crystal & theory & remark & per-path rate constant for hopping in the lowest-barrier direction at 400 °C [s⁻¹] \\
\hline
single Co atom adsorbed on Pd(111) & transition-state theory on PBEsol & the same calculation in r2SCAN+rVV10 missed its lab check on barriers; only a scale, as the barrier is under 3 kT & 1.7e+11 \\
single Cu adatom on Ru(0001) with W in a quarter of its top layer & transition-state theory on r2SCAN+rVV10 & not checked against measurements; the added element's arrangement is assumed; only a scale, as the barrier is under 3 kT & 1.3e+11 \\